DFT results

r²SCAN on HSE06 geometries gives the N–Y complex (NO–YHf) in monoclinic hafnium dioxide (charge -1, spin 1/2, on the O site with 4 Hf at a mean 2.20 Å, about C1 symmetry, nucleus: O with 3 Hf at 2.13 to 2.19 Å and 1 Y at 2.24 Å, 2.73 Å from the atom with the most spin) (remark: this charge is never the stable one; in a test radical the isotropic part was over 25% off the all-electron value) an isotropic part of the ¹⁷O hyperfine tensor of -7.59 MHz and a ¹⁷O anisotropic HFCC A_aniso (A∥ = A_iso + 2A_aniso) of -4.26 MHz.